DFT results

HSE06 gives GeSb4Se7 (space group #164) a theoretical band gap of 0.37 eV.
HSE06 predicts that SrSbS4 (space group #2) ((001)-plane biaxial strain: +3%) has a theoretical band gap of 1.88 eV.
HISS gives VNbCo6 (space group #187) a theoretical band gap of 0.00 eV.
HSE06 gives BeMnTe2 (space group I-42d) (on the lattice of BeZnTe2) a theoretical band gap of 1.53 eV.
HSE06 gives Ni3InSnS2 (space group R-3m) a theoretical band gap of 0.00 eV.
HSE06 gives Ag3BiSe4 (space group Pmm2) a theoretical band gap of 0.00 eV.
HSE12s predicts that YPt3Ge (space group P4mm) has a theoretical band gap of 0.00 eV.
evGW0@PBEsol gives ordered LaTa0.5Nb0.5O4 (space group #3) a theoretical band gap of 5.81 eV.
DSH predicts that MgSn2O3 (space group #12) has a theoretical band gap of 2.68 eV.
TASK predicts that C6H4S4 (space group #14) has a theoretical band gap of 1.85 eV.
HSE06 predicts that Mg2Pt4B (space group #65) ((001)-plane biaxial strain: -1%) has a theoretical band gap of 0.00 eV.
TPSSh predicts that Cs2InBiI6 (space group #225) ((111)-plane biaxial strain: +1.5%) has a theoretical band gap of 1.07 eV.
HSE06 predicts that C2A (space group #46) (under 2 GPa pressure) has a theoretical band gap of 5.37 eV.
HSE06 gives Ta3Al (space group P4/mmm) a theoretical band gap of 0.00 eV. Measurements on Ta3Al (phase not stated) find a band gap of 0 eV (metallic, no gap).
r2SCAN+SOC gives Ca2RuPtO6 (space group #12) a theoretical band gap of 0.00 eV.
PBEsol predicts that C18H10O4 (space group P-1) has a theoretical band gap of 1.38 eV.